Relaxed structures from a DFT study of La on Hf's site next to Mg on Hf's site in HfZrO4 (Pc)

They can include metastable forms and reference structures, such as a clean host or a free molecule. Learned potentials proposed many of the starting structures, and made any amorphous part.

A periodic cell (Hf22LaMgO96Zr24, charge -1), relaxed in HSE06:
144
Lattice="-5.2703 -10.0914 5.0721 -5.2277 5.0457 -10.1443 5.2845 -5.0457 -10.1443" pbc="T T T"
Zr -0.115 -1.114 -17.79
O -1.462 -4.966 -16.535
O -1.402 0.314 -16.495
O -0.699 -1.937 -16.023
Hf -2.438 -6.251 -15.192
La 0.18 -3.766 -15.175
Hf -2.426 -1.116 -15.245
O -1.216 0.213 -13.955
O -3.819 -5.232 -13.948
O -1.253 -4.971 -13.87
O -3.808 -0.186 -13.936
O -1.817 -2.231 -13.493
O -4.523 -7.912 -13.414
O -1.89 -7.294 -13.402
O -4.505 -2.863 -13.405
O 0.804 -2.839 -13.11
Zr -5.373 -6.23 -12.674
Zr -2.747 -3.878 -12.689
Zr -0.12 -1.13 -12.661
Zr -2.762 1.188 -12.677
Zr -2.745 -8.957 -12.625
Zr -0.118 -6.256 -12.647
Zr 2.541 -3.838 -12.6
O -4.069 -10.201 -11.458
O -1.309 -9.908 -11.426
O 1.245 -5.251 -11.358
O -4.001 -5.223 -11.405
O 3.903 -4.885 -11.387
O -1.378 -4.848 -11.376
O -4.022 -0.178 -11.408
O -1.386 0.19 -11.405
O -3.329 -2.845 -10.886
O -5.981 -2.203 -10.88
O -3.304 -7.899 -10.841
O -5.913 -7.186 -10.829
O -0.686 -7.225 -10.832
O -0.685 -2.168 -10.826
O -3.323 2.183 -10.844
O 2.001 -2.917 -10.693
Hf -2.424 -1.195 -10.156
Hf -5.057 -8.929 -10.148
Hf 0.18 -8.944 -10.148
Hf -2.426 -6.217 -10.127
Hf 2.809 -6.232 -10.133
Hf -5.058 -3.87 -10.146
Hf 0.2 -3.874 -10.142
Hf -5.051 1.17 -10.114
Mg -2.403 -11.017 -9.957
O -3.874 -10.246 -8.855
O 1.433 -5.251 -8.857
O -3.807 -5.204 -8.882
O -6.437 -4.859 -8.888
O -1.184 -4.853 -8.863
O 4.05 -4.83 -8.899
O -3.8 -0.179 -8.918
O -6.425 0.173 -8.88
O -1.165 0.167 -8.894
O -1.174 -9.847 -8.833
O 3.354 -7.236 -8.36
O -7.146 -2.193 -8.362
O -4.534 -7.894 -8.327
O 0.714 -7.912 -8.332
O -7.179 -7.202 -8.317
O -1.926 -7.195 -8.303
O -4.534 -2.859 -8.334
O 0.684 -2.897 -8.297
O -1.919 -2.163 -8.327
O -1.879 -12.256 -8.187
O -4.484 2.157 -8.195
Zr -2.648 1.128 -7.702
Zr -0.177 -11.28 -7.598
Zr -2.773 -8.923 -7.614
Zr 2.463 -8.914 -7.609
Zr -5.385 -6.22 -7.622
Zr -0.143 -6.232 -7.607
Zr -8.021 -3.859 -7.624
Zr -2.758 -3.859 -7.598
Zr 2.472 -3.847 -7.625
Zr -5.378 -1.171 -7.586
Zr -0.123 -1.204 -7.598
O -9.263 -5.236 -6.356
O -6.634 -4.836 -6.351
O -3.857 -0.203 -6.398
O -1.316 0.137 -6.35
O -4.013 -10.275 -6.301
O 1.199 -10.266 -6.323
O -1.404 -9.892 -6.308
O -4.013 -5.231 -6.339
O 1.227 -5.226 -6.327
O -1.392 -4.856 -6.325
O -2.474 2.389 -5.884
O -3.329 -7.903 -5.776
O 1.949 -7.901 -5.792
O -5.95 -7.228 -5.833
O -0.695 -7.222 -5.777
O -8.581 -2.869 -5.825
O -3.318 -2.876 -5.769
O 1.914 -2.859 -5.77
O -5.928 -2.17 -5.778
O -0.7 -2.201 -5.781
O -0.676 -12.259 -5.726
Hf 0.203 -13.96 -5.069
Hf -5.054 -8.887 -5.068
Hf 0.185 -8.917 -5.072
Hf -7.685 -6.211 -5.113
Hf -2.435 -6.221 -5.074
Hf -5.061 -3.863 -5.081
Hf 0.182 -3.875 -5.063
Hf -2.437 -1.173 -5.06
Hf -2.428 -11.259 -5.046
O -3.825 -10.266 -3.79
O -1.196 -9.893 -3.794
O -9.063 -5.229 -3.84
O -3.839 -5.245 -3.809
O -6.449 -4.88 -3.842
O -1.202 -4.876 -3.8
O -1.176 0.149 -3.794
O -3.75 -0.245 -3.713
O -7.119 -7.247 -3.377
O -4.557 -7.911 -3.257
O -1.927 -7.221 -3.259
O -1.939 -12.218 -3.194
O -4.555 -2.902 -3.249
O 0.704 -2.882 -3.248
O -1.901 -2.22 -3.243
Zr -5.442 -6.177 -2.585
Zr -2.788 -8.904 -2.532
Zr -0.155 -6.23 -2.532
Zr -2.787 -3.877 -2.526
Zr -0.158 -1.209 -2.506
O -3.993 -10.312 -1.258
O -1.407 -9.874 -1.255
O -4.048 -5.284 -1.256
O -1.409 -4.86 -1.249
O -6.303 -7.443 -0.778
O -3.474 -7.867 -0.736
O -3.351 -2.881 -0.725
O -0.705 -2.188 -0.683
Hf -2.426 -11.287 -0.01
Hf -5.051 -9.033 0.031
Hf -2.461 -6.224 0.006
O -3.835 -10.293 1.256
O -3.842 -5.234 1.261
O -4.557 -7.918 1.775

A periodic cell (Hf22LaMgO96Zr24, charge -3), relaxed in HSE06:
144
Lattice="-5.2703 -10.0914 5.0721 -5.2277 5.0457 -10.1443 5.2845 -5.0457 -10.1443" pbc="T T T"
Zr -0.118 -1.197 -17.756
O -1.378 -4.85 -16.468
O -1.372 0.174 -16.476
O -0.661 -2.19 -15.931
Hf -2.418 -6.218 -15.198
Hf 0.215 -3.878 -15.208
Hf -2.413 -1.195 -15.221
O -3.8 -5.215 -13.977
O -3.79 -0.166 -13.984
O -1.159 0.152 -13.954
O -1.164 -4.867 -13.945
O -4.53 -7.924 -13.387
O -1.923 -7.204 -13.37
O -4.532 -2.864 -13.388
O 0.742 -2.877 -13.403
O -1.866 -2.186 -13.429
Zr -2.757 -8.906 -12.657
Zr -5.386 -6.226 -12.666
Zr -0.126 -6.227 -12.662
Zr -2.76 -3.862 -12.679
Zr 2.516 -3.864 -12.677
Zr -0.109 -1.186 -12.681
Zr -2.769 1.149 -12.676
O -3.916 -5.332 -11.466
O -4.018 -10.29 -11.403
O -1.399 -9.914 -11.398
O 1.262 -5.222 -11.41
O -1.344 -4.828 -11.403
O 3.885 -4.829 -11.399
O -3.963 -0.196 -11.412
O -1.344 0.203 -11.414
O -5.949 -7.258 -10.852
O -0.697 -7.228 -10.863
O 1.961 -2.858 -10.862
O -3.189 -2.791 -10.942
O -3.321 2.192 -10.868
O -3.306 -7.944 -10.817
O -0.623 -2.143 -10.848
Hf 0.217 -8.933 -10.151
Hf -2.441 -6.199 -10.151
Hf -2.401 -1.147 -10.155
Hf -5.087 1.15 -10.162
Hf -2.429 -11.272 -10.145
Hf -5.064 -8.928 -10.137
Hf 2.846 -6.218 -10.138
Hf 0.209 -3.862 -10.149
La -5.207 -3.719 -10.119
O -3.811 -10.293 -8.875
O -1.201 -9.903 -8.889
O 1.452 -5.219 -8.891
O -1.167 -4.871 -8.895
O 4.078 -4.853 -8.87
O -3.823 -0.19 -8.886
O -6.468 0.22 -8.876
O -1.182 0.199 -8.875
O -3.766 -5.285 -8.796
O -6.568 -5.01 -8.773
O -1.887 -2.182 -8.353
O -1.903 -12.262 -8.333
O -4.548 -7.948 -8.32
O 0.728 -7.916 -8.346
O -7.158 -7.316 -8.34
O -1.9 -7.237 -8.335
O 3.326 -7.199 -8.305
O 0.723 -2.876 -8.327
O -7.066 -2.282 -8.309
O -4.542 2.166 -8.298
O -4.451 -2.814 -8.052
Zr 2.48 -8.952 -7.661
Zr -0.116 -11.255 -7.633
Zr -2.759 -8.915 -7.619
Zr -5.396 -6.255 -7.579
Zr -0.139 -6.239 -7.627
Zr -8.026 -3.885 -7.597
Zr -2.76 -3.864 -7.578
Zr 2.494 -3.876 -7.616
Zr -0.149 -1.186 -7.607
Zr -5.449 -1.142 -7.589
Zr -2.779 1.175 -7.603
O 1.233 -5.253 -6.354
O -1.375 -4.875 -6.36
O -3.994 -10.285 -6.335
O 1.243 -10.279 -6.342
O -1.38 -9.901 -6.346
O -9.27 -5.226 -6.318
O -4.027 -5.237 -6.31
O -6.641 -4.854 -6.285
O -4.022 -0.191 -6.318
O -1.412 0.178 -6.33
O -0.684 -12.268 -5.789
O -3.348 -7.906 -5.822
O 1.928 -7.914 -5.79
O -5.964 -7.236 -5.768
O -0.706 -7.238 -5.822
O -8.578 -2.862 -5.76
O 1.916 -2.895 -5.807
O -0.712 -2.202 -5.793
O -3.33 2.175 -5.775
O -3.271 -2.914 -5.662
O -5.948 -2.147 -5.713
Hf 0.188 -13.954 -5.065
Hf -2.418 -11.257 -5.066
Hf -5.053 -8.926 -5.074
Hf 0.191 -8.905 -5.063
Hf -7.703 -6.226 -5.051
Hf -2.455 -6.217 -5.1
Hf -5.066 -3.859 -5.058
Hf 0.181 -3.893 -5.088
Hf -2.438 -1.181 -5.041
O -1.242 -4.865 -3.876
O -3.821 -10.268 -3.8
O -1.173 -9.93 -3.823
O -3.842 -5.251 -3.813
O -9.081 -5.225 -3.795
O -6.455 -4.852 -3.779
O -3.827 -0.178 -3.8
O -1.209 0.185 -3.793
O -1.942 -7.253 -3.361
O -1.919 -12.298 -3.289
O -4.583 -7.914 -3.275
O 0.692 -2.872 -3.281
O -7.201 -7.215 -3.243
O -4.577 -2.86 -3.245
O -1.93 -2.139 -3.203
Zr -2.824 -8.86 -2.488
Zr -5.395 -6.207 -2.517
Zr -0.236 -6.172 -2.53
Zr -2.79 -3.881 -2.517
Zr -0.157 -1.19 -2.512
O -1.254 -4.548 -1.399
O -1.543 -10.052 -1.332
O -4.075 -5.159 -1.31
O -4.098 -10.324 -1.242
O -0.902 -6.962 -0.879
O -3.388 -7.964 -0.733
O -5.984 -7.226 -0.708
O -3.345 -2.83 -0.699
O -0.66 -2.084 -0.617
Hf -2.505 -11.314 0.021
Hf -5.07 -8.911 0.002
Mg -2.534 -6.292 0.117
O -3.886 -10.305 1.276
O -3.891 -5.244 1.263
O -4.561 -7.933 1.835

A periodic cell (Hf22LaMgO96Zr24, charge -1), relaxed in DD-r2SCAN (20.5% exact exchange):
144
Lattice="-5.2573 -10.0683 5.0593 -5.2122 5.0342 -10.1186 5.2723 -5.0342 -10.1186" pbc="T T T"
Zr -0.112 -1.107 -17.745
O -1.447 -4.95 -16.495
O -1.386 0.322 -16.457
O -0.695 -1.919 -15.971
Hf -2.427 -6.231 -15.156
Hf -2.42 -1.107 -15.208
La 0.198 -3.746 -15.147
O -3.812 -5.227 -13.916
O -3.806 -0.192 -13.903
O -1.22 0.222 -13.924
O -1.25 -4.949 -13.845
O -4.517 -7.906 -13.367
O -1.89 -7.263 -13.358
O -4.5 -2.866 -13.361
O -1.819 -2.212 -13.448
O 0.786 -2.855 -13.047
Zr -2.735 -3.869 -12.66
Zr -2.734 -8.936 -12.596
Zr -5.355 -6.214 -12.642
Zr -0.114 -6.235 -12.621
Zr 2.539 -3.832 -12.566
Zr -0.118 -1.127 -12.628
Zr -2.752 1.184 -12.645
O -4.045 -10.185 -11.425
O -1.298 -9.883 -11.396
O -3.98 -5.214 -11.377
O 3.905 -4.87 -11.358
O -1.364 -4.833 -11.352
O -4.001 -0.181 -11.379
O -1.372 0.193 -11.377
O 1.254 -5.243 -11.33
O -3.29 -7.886 -10.8
O -5.891 -7.164 -10.785
O -0.679 -7.204 -10.794
O -3.315 -2.843 -10.845
O -5.962 -2.195 -10.84
O -0.678 -2.156 -10.779
O -3.309 2.172 -10.8
O 2.005 -2.917 -10.646
Hf -5.042 -8.913 -10.123
Hf 0.18 -8.923 -10.122
Hf -2.418 -6.201 -10.104
Hf 2.803 -6.215 -10.107
Hf -5.043 -3.864 -10.121
Hf 0.201 -3.866 -10.12
Hf -2.418 -1.189 -10.129
Hf -5.039 1.165 -10.09
Mg -2.4 -10.987 -9.943
O -3.804 -5.201 -8.864
O -6.427 -4.84 -8.868
O 4.033 -4.811 -8.881
O -3.799 -0.184 -8.897
O -6.416 0.181 -8.862
O -1.168 0.173 -8.877
O -3.871 -10.236 -8.838
O -1.179 -9.82 -8.818
O 1.422 -5.246 -8.839
O -1.187 -4.834 -8.847
O -4.531 -7.892 -8.292
O 0.705 -7.905 -8.3
O -7.168 -7.173 -8.283
O -1.928 -7.169 -8.273
O 3.337 -7.206 -8.327
O -4.529 -2.864 -8.303
O 0.673 -2.903 -8.265
O -7.134 -2.178 -8.333
O -1.923 -2.146 -8.293
O -1.888 -12.214 -8.151
O -4.483 2.14 -8.156
Zr -2.643 1.126 -7.681
Zr -0.174 -11.25 -7.58
Zr -2.764 -8.907 -7.597
Zr 2.459 -8.895 -7.591
Zr -5.369 -6.205 -7.604
Zr -0.141 -6.215 -7.589
Zr -7.998 -3.851 -7.604
Zr -2.75 -3.852 -7.58
Zr 2.467 -3.838 -7.61
Zr -5.363 -1.167 -7.569
Zr -0.12 -1.199 -7.583
O -3.836 -0.216 -6.384
O -3.992 -10.257 -6.286
O 1.205 -10.246 -6.308
O -1.39 -9.864 -6.294
O -9.229 -5.227 -6.339
O -3.994 -5.224 -6.323
O 1.232 -5.215 -6.313
O -6.607 -4.822 -6.335
O -1.379 -4.841 -6.311
O -1.303 0.142 -6.335
O 1.949 -7.886 -5.764
O -5.93 -7.207 -5.802
O -8.554 -2.865 -5.798
O -5.908 -2.163 -5.752
O -0.692 -2.19 -5.753
O -2.486 2.367 -5.845
O -0.669 -12.226 -5.698
O -3.315 -7.89 -5.748
O -0.688 -7.2 -5.75
O -3.303 -2.877 -5.739
O 1.914 -2.857 -5.742
Hf 0.204 -13.929 -5.057
Hf -5.04 -8.872 -5.057
Hf 0.186 -8.898 -5.06
Hf -7.664 -6.194 -5.099
Hf -2.429 -6.205 -5.063
Hf -5.048 -3.858 -5.068
Hf 0.181 -3.868 -5.052
Hf -2.42 -11.231 -5.035
Hf -2.428 -1.172 -5.048
O -3.821 -10.25 -3.785
O -1.2 -9.863 -3.788
O -9.046 -5.224 -3.833
O -3.837 -5.242 -3.803
O -6.44 -4.861 -3.833
O -1.208 -4.857 -3.795
O -1.181 0.158 -3.787
O -3.745 -0.255 -3.707
O -7.113 -7.218 -3.352
O -1.942 -12.177 -3.174
O -4.556 -7.906 -3.237
O -1.932 -7.193 -3.24
O -4.551 -2.906 -3.231
O 0.695 -2.887 -3.229
O -1.901 -2.204 -3.222
Zr -5.428 -6.164 -2.577
Zr -2.78 -8.885 -2.527
Zr -0.155 -6.214 -2.527
Zr -2.78 -3.87 -2.521
Zr -0.155 -1.204 -2.501
O -3.975 -10.29 -1.255
O -1.396 -9.848 -1.252
O -4.031 -5.273 -1.254
O -1.397 -4.844 -1.246
O -3.467 -7.849 -0.724
O -6.301 -7.423 -0.75
O -3.337 -2.879 -0.709
O -0.698 -2.177 -0.665
Hf -2.421 -11.259 -0.01
Hf -5.04 -9.014 0.029
Hf -2.456 -6.206 0.005
O -3.835 -10.277 1.249
O -3.841 -5.229 1.255
O -4.556 -7.91 1.78

A periodic cell (Hf22LaMgO96Zr24, charge -3), relaxed in DD-r2SCAN (20.5% exact exchange):
144
Lattice="-5.2573 -10.0683 5.0593 -5.2122 5.0342 -10.1186 5.2723 -5.0342 -10.1186" pbc="T T T"
Zr -0.113 -1.19 -17.712
O -1.363 -4.831 -16.428
O -1.356 0.18 -16.434
O -0.653 -2.177 -15.876
Hf -2.411 -6.197 -15.16
Hf 0.216 -3.869 -15.17
Hf -2.404 -1.187 -15.183
O -3.788 -0.172 -13.95
O -3.799 -5.209 -13.942
O -1.169 -4.844 -13.914
O -1.162 0.162 -13.921
O 0.733 -2.88 -13.357
O -1.869 -2.166 -13.382
O -4.524 -7.916 -13.341
O -1.925 -7.173 -13.325
O -4.529 -2.867 -13.334
Zr -2.745 -8.885 -12.626
Zr -5.37 -6.209 -12.634
Zr -0.124 -6.209 -12.631
Zr -2.751 -3.852 -12.646
Zr 2.512 -3.855 -12.645
Zr -0.107 -1.179 -12.649
Zr -2.758 1.146 -12.645
O -3.996 -10.269 -11.374
O -1.382 -9.886 -11.369
O -3.896 -5.323 -11.437
O 1.268 -5.211 -11.38
O -1.33 -4.812 -11.374
O 3.885 -4.812 -11.37
O -3.939 -0.196 -11.383
O -1.329 0.21 -11.385
O -6.107 -1.88 -10.976
O -3.168 -2.79 -10.897
O -3.291 -7.929 -10.775
O -5.928 -7.236 -10.81
O -0.689 -7.206 -10.822
O 1.96 -2.854 -10.821
O -0.614 -2.129 -10.804
O -3.306 2.186 -10.826
Hf -2.42 -11.241 -10.119
Hf -5.048 -8.908 -10.111
Hf 0.22 -8.914 -10.126
Hf -2.434 -6.181 -10.124
Hf 2.839 -6.199 -10.112
Hf 0.209 -3.853 -10.124
La -5.198 -3.698 -10.097
Hf -2.393 -1.138 -10.129
Hf -5.07 1.149 -10.134
O -3.808 -10.275 -8.856
O -1.204 -9.871 -8.87
O 1.441 -5.212 -8.871
O -1.171 -4.849 -8.875
O -3.82 -0.197 -8.865
O -6.461 0.23 -8.862
O -1.186 0.21 -8.855
O -3.763 -5.278 -8.778
O -6.557 -4.989 -8.755
O 4.061 -4.832 -8.85
O -1.906 -12.22 -8.3
O -4.542 -7.938 -8.288
O 0.719 -7.907 -8.314
O -7.145 -7.284 -8.306
O -1.901 -7.206 -8.301
O 3.309 -7.168 -8.27
O 0.714 -2.879 -8.295
O -7.057 -2.261 -8.28
O -1.892 -2.162 -8.319
O -4.536 2.15 -8.261
O -4.453 -2.822 -8.008
Zr -0.115 -11.226 -7.612
Zr -2.75 -8.894 -7.601
Zr 2.475 -8.929 -7.642
Zr -5.38 -6.234 -7.563
Zr -0.136 -6.22 -7.608
Zr -8.005 -3.873 -7.577
Zr -2.75 -3.856 -7.559
Zr 2.489 -3.866 -7.597
Zr -0.147 -1.179 -7.588
Zr -5.433 -1.133 -7.572
Zr -2.769 1.173 -7.582
O -3.974 -10.262 -6.319
O 1.248 -10.256 -6.324
O -1.367 -9.872 -6.329
O -9.236 -5.215 -6.301
O -4.007 -5.227 -6.294
O 1.24 -5.243 -6.337
O -1.362 -4.859 -6.344
O -6.615 -4.836 -6.271
O -4.001 -0.193 -6.301
O -1.398 0.184 -6.313
O -0.678 -12.233 -5.759
O -3.334 -7.891 -5.794
O 1.926 -7.899 -5.758
O -0.699 -7.214 -5.792
O 1.916 -2.891 -5.78
O -0.706 -2.191 -5.766
O -5.943 -7.211 -5.739
O -8.552 -2.856 -5.732
O -5.929 -2.132 -5.683
O -3.316 2.167 -5.744
O -3.256 -2.91 -5.63
Hf 0.188 -13.922 -5.051
Hf -2.413 -11.227 -5.054
Hf -5.04 -8.904 -5.062
Hf -2.448 -6.199 -5.087
Hf 0.181 -3.883 -5.076
Hf 0.189 -8.884 -5.048
Hf -7.681 -6.206 -5.038
Hf -5.053 -3.848 -5.049
Hf -2.431 -1.173 -5.029
O -1.248 -4.843 -3.871
O -3.82 -10.252 -3.794
O -1.182 -9.894 -3.813
O -9.064 -5.218 -3.788
O -3.841 -5.244 -3.807
O -6.445 -4.831 -3.773
O -3.825 -0.183 -3.793
O -1.212 0.193 -3.786
O -1.922 -12.257 -3.272
O -4.578 -7.906 -3.254
O -1.945 -7.221 -3.34
O 0.684 -2.872 -3.265
O -7.189 -7.184 -3.222
O -4.574 -2.863 -3.225
O -1.933 -2.119 -3.182
Zr -2.815 -8.842 -2.485
Zr -5.377 -6.189 -2.511
Zr -0.236 -6.148 -2.525
Zr -2.783 -3.87 -2.515
Zr -0.155 -1.184 -2.504
O -1.235 -4.514 -1.407
O -1.536 -10.029 -1.33
O -4.049 -5.154 -1.302
O -4.08 -10.302 -1.239
O -3.367 -7.952 -0.714
O -5.962 -7.204 -0.692
O -3.332 -2.825 -0.685
O -0.652 -2.069 -0.595
Hf -2.5 -11.284 0.023
Hf -5.056 -8.892 0.002
Mg -2.536 -6.271 0.118
O -3.884 -10.287 1.271
O -3.889 -5.237 1.26
O -4.559 -7.924 1.843

A periodic cell (Hf22LaMgO96Zr24, charge -1), relaxed in r2SCAN:
144
Lattice="-5.2808 -10.1022 5.078 -5.2348 5.0511 -10.1561 5.2962 -5.0511 -10.1561" pbc="T T T"
Zr -0.11 -1.113 -17.814
O -1.455 -4.966 -16.553
O -1.393 0.325 -16.514
O -0.699 -1.93 -16.03
Hf -2.429 -1.111 -15.267
Hf -2.436 -6.252 -15.214
La 0.205 -3.76 -15.205
O -3.823 -5.247 -13.968
O -3.817 -0.197 -13.954
O -1.221 0.226 -13.977
O -1.249 -4.963 -13.896
O -1.831 -2.216 -13.498
O -4.54 -7.935 -13.417
O -1.903 -7.285 -13.407
O -4.524 -2.879 -13.411
O 0.788 -2.864 -13.096
Zr -0.113 -6.257 -12.669
Zr -5.377 -6.235 -12.692
Zr -2.746 -3.881 -12.709
Zr -0.119 -1.128 -12.678
Zr -2.763 1.189 -12.695
Zr -2.743 -8.968 -12.645
Zr 2.551 -3.846 -12.615
O -4.064 -10.221 -11.464
O -1.305 -9.914 -11.437
O 1.257 -5.261 -11.37
O -4 -5.233 -11.416
O 3.919 -4.885 -11.397
O -1.373 -4.848 -11.39
O -4.023 -0.182 -11.419
O -1.38 0.194 -11.417
O -3.33 -2.849 -10.883
O -5.989 -2.204 -10.877
O -3.305 -7.91 -10.837
O -5.916 -7.191 -10.823
O -0.681 -7.23 -10.831
O -0.681 -2.166 -10.817
O -3.323 2.183 -10.838
O 2.012 -2.923 -10.682
Hf 0.184 -8.953 -10.163
Hf -5.063 -8.942 -10.163
Hf -5.064 -3.877 -10.162
Hf 0.203 -3.879 -10.159
Hf -2.427 -1.193 -10.17
Hf -2.427 -6.222 -10.144
Hf 2.817 -6.237 -10.148
Hf -5.059 1.168 -10.13
Mg -2.407 -11.025 -9.983
O -3.884 -10.272 -8.871
O -1.179 -9.852 -8.852
O 1.433 -5.267 -8.872
O -3.816 -5.221 -8.897
O -6.451 -4.854 -8.901
O -1.188 -4.848 -8.879
O 4.055 -4.824 -8.913
O -3.811 -0.187 -8.931
O -6.44 0.185 -8.894
O -1.167 0.177 -8.912
O 3.348 -7.227 -8.358
O -7.17 -2.183 -8.365
O -4.554 -7.92 -8.323
O 0.704 -7.934 -8.33
O -7.203 -7.195 -8.314
O -1.94 -7.191 -8.304
O -4.553 -2.876 -8.334
O 0.673 -2.917 -8.294
O -1.935 -2.151 -8.325
O -1.901 -12.251 -8.174
O -4.506 2.145 -8.188
Zr -2.652 1.13 -7.712
Zr -0.172 -11.289 -7.61
Zr -2.775 -8.937 -7.628
Zr 2.472 -8.923 -7.621
Zr -5.392 -6.225 -7.635
Zr -0.141 -6.237 -7.62
Zr -8.033 -3.864 -7.635
Zr -2.76 -3.866 -7.611
Zr 2.479 -3.852 -7.642
Zr -5.384 -1.17 -7.6
Zr -0.119 -1.203 -7.615
O -9.273 -5.245 -6.359
O -6.639 -4.837 -6.356
O -3.852 -0.224 -6.406
O -1.309 0.142 -6.357
O -4.012 -10.292 -6.306
O 1.209 -10.281 -6.327
O -1.398 -9.895 -6.314
O -4.014 -5.243 -6.344
O 1.236 -5.234 -6.334
O -1.387 -4.857 -6.331
O -2.515 2.367 -5.861
O -3.329 -7.914 -5.767
O 1.957 -7.91 -5.783
O -5.956 -7.234 -5.821
O -0.692 -7.226 -5.769
O -8.591 -2.872 -5.817
O -3.316 -2.886 -5.756
O 1.923 -2.865 -5.759
O -5.934 -2.172 -5.771
O -0.695 -2.201 -5.772
O -0.671 -12.269 -5.715
Hf 0.207 -13.976 -5.077
Hf -2.428 -11.269 -5.056
Hf -5.06 -8.9 -5.079
Hf 0.188 -8.927 -5.081
Hf -7.697 -6.215 -5.121
Hf -2.437 -6.225 -5.085
Hf -5.068 -3.87 -5.09
Hf 0.184 -3.881 -5.073
Hf -2.437 -1.175 -5.071
O -3.834 -10.288 -3.8
O -1.2 -9.894 -3.802
O -3.85 -5.263 -3.818
O -9.081 -5.243 -3.846
O -6.464 -4.873 -3.849
O -1.208 -4.871 -3.809
O -1.184 0.162 -3.801
O -3.758 -0.258 -3.722
O -7.149 -7.237 -3.362
O -1.944 -7.215 -3.253
O -1.953 -12.216 -3.185
O -4.58 -7.935 -3.25
O -4.575 -2.919 -3.244
O 0.693 -2.899 -3.241
O -1.914 -2.209 -3.233
Zr -5.45 -6.183 -2.591
Zr -2.792 -8.916 -2.54
Zr -0.155 -6.235 -2.539
Zr -2.791 -3.883 -2.534
Zr -0.155 -1.207 -2.513
O -3.993 -10.329 -1.258
O -1.405 -9.879 -1.254
O -4.051 -5.292 -1.255
O -1.407 -4.859 -1.248
O -3.486 -7.873 -0.723
O -6.325 -7.446 -0.743
O -3.352 -2.886 -0.71
O -0.701 -2.187 -0.665
Hf -2.429 -11.298 -0.013
Hf -5.059 -9.049 0.026
Hf -2.465 -6.226 0.002
O -3.848 -10.315 1.254
O -3.853 -5.248 1.261
O -4.581 -7.939 1.787
